Q: What does PBEsol give for LiNa₂F₆ (P321)?
A: The energy of formation is -1.60 eV/atom.